| Crystal | Case | Theory | Adsorbate charge state from Bader charge analysis (net charge, electron gain negative) [e] | Change in work function on adsorption (ΔΦ) [eV] | Adsorbate magnetic moment, Hirshfeld spin analysis, magnitude [μB] |
|---|---|---|---|---|---|
| atomic O adsorbed on clean Ru(0001) | at an adsorbate coverage of 0.99 per square nanometre | r²SCAN+rVV10 | -0.91 | 0.04 | 0.00 |